| Formula | Symmetry | Case | Functional | Remark | Result |
|---|---|---|---|---|---|
| F | No. 87 | at 2 GPa | r2SCAN+D3(BJ) | - | electron band mass 2.67 m_e |
| WYAs3 | No. 11 | - | DFT-r2SCAN | - | mean radius of the first coordination shell around the arsenic site 2.466 Å |
| PbInZn4Hf6 | No. 139 | - | DFT-HSE06 | - | calculated band gap 0.00 eV |
| Be4Mg2Se3Te3 | No. 156 | - | DFT-r2SCAN | - | volume per atom 23.0 A^3/atom |
| Cd2Zn2SSeTe2 | No. 38 | -0.8% biaxial strain in the (001) plane | Stillinger-Weber (force field) | - | ΔE vs. the undeformed cell 0.903 meV/atom; average of the two in-plane principal stresses (tension taken as positive) -0.679 GPa |
| RuMn3Hf2 | No. 166 | - | DFT-PBEsol | - | crystal density 12.18 g/cc; average nearest-neighbor distance ⟨d_NN⟩ 2.584 Å; unit cell dimension a 4.856 Å; cell parameter along the c axis 12.48 Å; average distance from the Ru site to its 6 nearest neighbors 2.508 Å |
| SnVTa2Se8 | No. 156 | -1% uniaxial strain along [11-20] | r2SCAN+rVV10 | - | mean transverse strain ε_trans 0.316 % |
| PbFeGe | No. 127 | - | DFT-PBEsol | - | enthalpy of formation 0.18 eV/atom |
| VTaTi2N2 | No. 99 | - | DFT-PBEsol | - | C33 416.9 GPa; C44 104.6 GPa; ν_VRH 0.297; longitudinal sound speed in the polycrystalline material 6.795 km/s; transverse elastic wave velocity in the polycrystal 3.654 km/s; elastic Debye temperature θ_D 535.4 K |
| SnSiO4 | No. 216 | - | rigid-ion Morse (force field) | - | volume per atom 22.5 A^3/atom |
| Zn2GeSiN4 | No. 82 | - | PET-OMAD-S (machine-learned potential) | - | enthalpy of formation -0.63 eV/atom |
| 9R perovskite BaSiO3 | - | - | DFT-PBEsol | - | calculated E_g^dir 3.896 eV |
| Ti3TaC2N2 | R-3m | +2.25% biaxial strain in the (10-10) plane | DFT-PBEsol | - | volume per atom 10.2 A^3/atom |
| FeSi5 | I4/mcm | - | PBEsol+DMFT | - | largest screened d-shell local moment in the paramagnetic phase 0.103 Bohr magnetons; largest instantaneous d-shell magnetic moment 1.606 Bohr magnetons; quasiparticle mass renormalization 1.098 |
| Ga | No. 223 | - | DFT-PBEsol | doubtful: differences from other cells or methods may come from unequal k-meshes, smearings or other settings | density of states N(E) averaged over approximately E_F ± 0.2 eV 0.384 states/eV per atom |
| BiSr2SbO6 | No. 148 | at 12 GPa | DFT-PBEsol | - | hole effective mass (harmonic mean over directions) 1.127 m_e |
| GaAl2Pt3Zr3 | No. 38 | - | DFT-r2SCAN | doubtful: it relaxed to a cell whose proportions differ from the given one's by over 8% | density of states N(E) averaged over approximately E_F ± 0.2 eV 0.545 states/eV per atom |
| Na2ZnBr2I2 | P1 | - | DFT-PBEsol | - | G_H 1.99 GPa; Young's modulus E in the Hill approximation 5.45 GPa; ν_VRH 0.368; longitudinal sound speed in the polycrystalline material 1.664 km/s; transverse elastic wave velocity in the polycrystal 0.761 km/s |
| AlSCl | No. 160 | +1.6% uniaxial strain along [11-20], other dimensions held | DD-r2SCANH | - | calculated band gap 6.01 eV |
| Al5Cu2Ni2Rh | No. 99 | - | DFT-PBEsol | - | density of states N(E) averaged over approximately E_F ± 0.2 eV 0.352 states/eV per atom |
| ZnGeF6 | P-31c | - | BEEF-vdW | doubtful | hole effective mass (harmonic mean over directions) 4.492 m_e |
| GaNi2Ti | No. 123 | -1.6% biaxial strain in the (001) plane | PET-OMat-S (machine-learned potential) | - | ΔE vs. the undeformed cell 2.775 meV/atom; average of the two in-plane principal stresses (tension taken as positive) -2.112 GPa |
| WMn3O6 | No. 148 | -0.5% uniaxial strain along [11-20] | DFT-r2SCAN | not the ground state | net spin moment 1.50 μ_B/atom |
| Sn4MoC5 | No. 156 | - | r2SCAN+SOC | - | calculated band gap 0.00 eV |
| In2MgSe4 | No. 111 | - | DFT (LDA) | - | calculated E_g^dir 0.951 eV |
| Ta2CaK2O7 | No. 139 | - | DFT (LDA) | - | C13 51.46 GPa; C33 167.1 GPa; C44 34.58 GPa; ν_VRH 0.276; longitudinal sound speed in the polycrystalline material 5.864 km/s; transverse elastic wave velocity in the polycrystal 3.260 km/s |
| BiGaIn6 | No. 123 | +1.5% biaxial strain in the (100) plane | DFT-PBEsol | - | density of states N(E) averaged over approximately E_F ± 0.2 eV 0.452 states/eV per atom; average of the two in-plane principal stresses (tension taken as positive) 0.630 GPa |
| AlCu2Au | No. 123 | - | DFT (LDA) | - | volume per atom 13.2 A^3/atom |
| Sn5CdTe6 | No. 12 | - | DFT-PBEsol | - | volume per atom 30.4 A^3/atom |
| La2CCl2 | P-3m1 | - | r2SCAN+D3(BJ) | - | bulk elastic modulus 35 GPa |
| GaMnNi2 | No. 139 | - | TPSS | - | volume per atom 11.8 A^3/atom |
| Zn5S2SeTe2 | No. 8 | - | PET-OMAD-S (machine-learned potential) | - | volume per atom 23.1 A^3/atom |